First-principles data

Q: What does MACE-MPA-0 (machine-learned potential) give for CuAgAl2O4 (copper silver aluminum oxide) (space group I-4)?
A: The formation energy from the elements is -2.0 eV atom⁻¹.

Q: What does r²SCAN give for Mn2Fe4Al5Sn (space group Imm2)?
A: The formation energy from the elements is -0.1 eV atom⁻¹.

Q: What does vdW-DF give for sodium aurate (NaAuO2) (space group C2/m)?
A: The formation energy from the elements is -0.9 eV atom⁻¹.

Task: estimate the r²SCAN result for KNaC2N2 (space group C2/c).
Answer: formation energy from the elements -0.4 eV atom⁻¹

Q: What does HSE give for 1T-chromium ditelluride (space group P-3m1) (remark: doubtful: it includes the strain energy of another functional's geometry)?
A: The formation energy from the elements is -0.4 eV atom⁻¹.

Task: estimate the rev-vdW-DF2 result for ZnCdAt4 (space group I-4) (1 + 1 superlattice).
Answer: formation energy from the elements -0.6 eV atom⁻¹

Task: estimate the r2SCAN+rVV10 result for CoNi2Pd (space group R-3m) (remark: doubtful: it includes the strain energy of another functional's geometry).
Answer: formation energy from the elements 0.1 eV atom⁻¹

Q: What does HSE give for Ag2PtF6 (silver platinum fluoride) (space group R-3) (remark: doubtful: it relaxed to a cell whose proportions differ from the given one's by over 8%)?
A: The formation energy from the elements is -1.4 eV atom⁻¹.

Task: estimate the PET-OMat-S (machine-learned potential) result for Ti4IrZn intermetallic (space group P4/mmm).
Answer: formation energy from the elements -0.4 eV atom⁻¹

Q: What does AM05 give for TaMoAu2 intermetallic (space group Cmmm) (remark: doubtful: it includes the strain energy of another functional's geometry)?
A: The formation energy from the elements is 0.1 eV atom⁻¹.

Q: What does GGA-PBEsol give for Hf4GaAlN2 (space group P-6m2)?
A: The formation energy from the elements is -1.2 eV atom⁻¹.

Q: What does r2SCAN+SOC give for Ag2SnSe2Te (space group Cmc2_1) (remark: doubtful: it includes the strain energy of another functional's geometry)?
A: The formation energy from the elements is -0.2 eV atom⁻¹.